Computed values

HSE06 hybrid DFT predicts that MoNiGe (space group Imma) (remark: doubtful: it includes the strain energy of another functional's geometry) has an enthalpy of formation of -0.14 eV atom⁻¹.
MACE-MPA-0 (machine-learned potential) predicts that Sc2RhPt (space group P4/mmm) has an enthalpy of formation of -1.13 eV atom⁻¹.
r2SCAN meta-GGA predicts that tetragonal SrIrPdGa2 (space group I-4m2, tetragonal) has a ρλ along the c-axis of 12.66 10⁻¹⁶ Ω m².
DFT (PBEsol) predicts that monoclinic MgGe4Se5 (space group C2/m, monoclinic) has a m_h* (harmonic average over directions) of 0.089 m₀, an arithmetic mean of the Voigt and Reuss shear moduli of 43.20 GPa, a modulus of elasticity (Hill average) of 106.2 GPa, a Poisson's ratio ν_H in the Hill approximation of 0.229 and a speed of sound (longitudinal, polycrystalline) of 4.728 km s⁻¹.
r2SCAN meta-GGA gives rhombohedral ordered Si0.4Ge0.6 (space group R-3m, rhombohedral) a lowest ω_opt(Γ) (< 0 if imaginary) of 55.65 cm-1, an orientation-averaged phonon thermal conductivity at room temperature of 42.57 W/mK, a κ_ph(300 K) perpendicular to the c axis of 50.61 W/mK, a c-axis component of the lattice thermal conductivity tensor at room temperature of 26.49 W/mK and a mean κ_lat of the monoisotopic crystal at room temperature of 47.85 W/mK.
DFT (PBEsol) gives hexagonal ordered Ta0.5Nb0.5C (space group P-6m2, hexagonal) (remark: without LO-TO splitting) a maximum zone-center phonon frequency (no LO-TO splitting) of 692 cm-1.
DFT (PBEsol) gives orthorhombic TiCu3 (space group Pmmn, orthorhombic) (uniaxially strained by -2% along [010]) an electronic DOS in a window of about ±0.2 eV centered on the Fermi energy of 0.660 states/eV per atom, a strain-induced change in total energy of 2.304 meV per atom and a σ_uniaxial (tensile > 0) of -3.089 GPa.
HSE06 hybrid DFT predicts that tetragonal ordered K0.5Na0.5SnBi (space group P4mm, tetragonal) (remark: without LO-TO splitting) has a maximum zone-center phonon frequency (no LO-TO splitting) of 129 cm-1.
rev-vdW-DF2 gives monoclinic ordered SrMgAuSi1.5Ge0.5 (space group C2, monoclinic) (remark: doubtful: it includes the strain energy of another functional's geometry) an enthalpy of formation of -0.52 eV atom⁻¹.
r2SCAN meta-GGA predicts that KRhS2 (space group P-3m1) has a m_h* (harmonic average over directions) of 1.336 m₀.
HSE06 hybrid DFT gives orthorhombic WTa5C6 (space group C222, orthorhombic) an electronic DOS in a window of about ±0.4 eV centered on the Fermi energy of 0.301 states/eV per atom.
r2SCAN meta-GGA gives orthorhombic ordered AuGe0.5Si0.5S2 (space group Fmm2, orthorhombic) a volume of 21.0 Å^3/atom.
WC gives cubic NbRhPb (space group F-43m, cubic) an average electron effective mass of 0.21 m₀.
DFT (PBEsol) gives V4C2SSe (space group P-6m2) a c33 of 337.6 GPa, a c44 of 118.3 GPa, a Poisson's ratio ν_H in the Hill approximation of 0.277, a speed of sound (longitudinal, polycrystalline) of 7.559 km s⁻¹, a transverse wave speed c_T in a polycrystalline solid of 4.199 km s⁻¹ and a Debye temperature from elastic constants of 619.3 K.
PET-MAD-S 1.6 (machine-learned potential) predicts that orthorhombic ZrMo2VSi4 (space group Pmm2, orthorhombic) has an enthalpy of formation of -0.22 eV atom⁻¹.
r2SCAN meta-GGA predicts that KRbMgZn2Se4 (space group Cm) has a lowest ω_opt(Γ) (< 0 if imaginary) of 51.82 cm-1, an average high-frequency dielectric constant of 4.717 and a directionally averaged long-wavelength refractive index of 2.172.
G0W0+BSE predicts that tetragonal KN3 (space group I4/mcm) has an E_b^exc of the direct-exciton ground state of 3.018 eV, a photon energy of the first optically allowed exciton resonance of 6.950 eV and an index of refraction at 589 nm (excitons included) of 1.602.
HSE06 hybrid DFT gives La2Ru2GeSi (space group P4mm) (at 8 GPa) a volume of 19.9 Å^3/atom.
HSE06 hybrid DFT gives Pb2SnSeTe2 (space group C2) a theoretical E_gap of 0.54 eV.
r2SCAN meta-GGA predicts that tetragonal YLuZnIn (space group I4/mmm, tetragonal) has an enthalpy of formation of -0.49 eV atom⁻¹.
DFT (PBEsol) predicts that rhombohedral Ga5Al2PAs6 (space group R3m, rhombohedral) has an average electron effective mass of 0.06 m₀.
r2SCAN meta-GGA predicts that Rb2MgSiTe4 (space group I-42m) has a volume of 35.5 Å^3/atom.
AM05 predicts that La3AlO (space group Pm-3m) has an electronic DOS in a window of about ±0.4 eV centered on the Fermi energy of 0.682 states/eV per atom.
DFT (PBEsol) gives orthorhombic HfNb4 (space group Fmmm, orthorhombic) an electronic DOS in a window of about ±0.4 eV centered on the Fermi energy of 1.381 states/eV per atom and a highest Gamma-point phonon wavenumber of the calculated cell of 220.4 cm-1.
RPA@r²SCAN gives tetragonal trititanium aluminide (space group I4/mmm, tetragonal) an enthalpy of formation of -0.25 eV atom⁻¹. In experiments on Ti3Al (P63/mmc), the formation enthalpy is -23.5 kcal/mol (298 K).
r2SCAN meta-GGA predicts that cubic HfRhCo4 (space group F-43m, cubic) (with the lattice vectors of NbRhCo4) has a mean NN distance of 2.495 Å and an average Hf-site bond length (16 nearest neighbors) of 2.797 Å.
WC predicts that hexagonal TiW3CN3 (space group P-6m2, hexagonal) has an electronic DOS in a window of about ±0.2 eV centered on the Fermi energy of 0.267 states/eV per atom.
PET-OMat-S (machine-learned potential) predicts that rhombohedral Rb3TaSeTe3 (space group R3m, rhombohedral) has an arithmetic mean of the Voigt and Reuss shear moduli of 4.84 GPa, a modulus of elasticity (Hill average) of 12.64 GPa, a c11 of 16.62 GPa, a c12 of 6.69 GPa, a c13 of 8.01 GPa and a c33 of 20.21 GPa.
PET-OMat-S (machine-learned potential) gives tetragonal Hf2TaVC4 (space group I4/mmm, tetragonal) an arithmetic mean of the Voigt and Reuss shear moduli of 186.5 GPa, a modulus of elasticity (Hill average) of 448.9 GPa, a c11 of 545.2 GPa, a c12 of 113.2 GPa, a c13 of 106.3 GPa and a c33 of 528.1 GPa.
DFT (PBEsol) predicts that trigonal TaV2SiC4 (space group P3m1, trigonal) has a bulk modulus B_0 of 215 GPa.
DFT (PBEsol) predicts that monoclinic Zr2CoNi (space group P21/m, monoclinic) (+1% biaxial strain in (001), no Poisson relaxation) has an electronic DOS in a window of about ±0.2 eV centered on the Fermi energy of 0.858 states/eV per atom, a strain-induced change in total energy of 3.356 meV per atom and a mean biaxial stress (tension positive) of 3.299 GPa.
SCAN0 predicts that wurtzite cadmium sulfide (space group P63mc, hexagonal) (uniaxially strained by +1.5% along [1-100]) has a theoretical direct band gap of 2.982 eV. When unstrained CdS (wurtzite, P63mc) is measured, the band gap is 2.5 eV (bulk).